With DFT (PBE), we obtain for GaAl6P7 in R3m (on the lattice of GaAl6As7) a hole effective mass mh* harmonically averaged over directions of 0.301 mₑ.
With GFN1-xTB (tight binding), we obtain for monoclinic C8Si7Sn in #6 a hole effective mass mh* harmonically averaged over directions of 1.175 mₑ.
Calculations on BaSrZr2O6 in Imm2 with DFT (PBE) (remark: doubtful: the cell may not be fully relaxed) yield a hole effective mass mh* harmonically averaged over directions of 1.293 mₑ.
Calculations on CdZnTe2 in P-4m2 with PBE+D3(BJ) yield a hole effective mass mh* harmonically averaged over directions of 0.167 mₑ.